At the AM05 level, cubic NiGaP [F4̄3m] shows an enthalpy of formation of -0.37 eV per atom.

At the rVV10 level, triclinic NaGaP₂Se₃S₃ [P1] shows an enthalpy of formation of -0.48 eV per atom.

According to DFT-HSE06, rock-salt aluminum arsenide [Fm3̄m] (remark: doubtful: it includes the strain energy of another functional's geometry) has an enthalpy of formation of -0.28 eV per atom. Experimentally, AlAs (F-43m) has a formation enthalpy of -120 kJ/mol.

At the RPA@r2SCAN level, RbMgH2F [P4/mmm] shows an enthalpy of formation of -1.39 eV per atom.

According to mBEEF, MgCu2SiS4 [I-42m] has an enthalpy of formation of -0.81 eV per atom.

According to MS0, trigonal CAS2 [P3̄] has an enthalpy of formation of -3.20 eV per atom. When CaAl2Si2O8 (anorthite, P-1) is measured, the formation enthalpy is -4234 kJ/mol, or -3.3756 eV/atom (298.15 K).

At the PET-OMat-S (machine-learned potential) level, TaNiP [P63/mmc] shows an enthalpy of formation of -0.61 eV per atom.

At the PET-MAD-S 1.6 (machine-learned potential) level, orthorhombic NbWMoC₃ [Amm2] shows an enthalpy of formation of -0.27 eV per atom.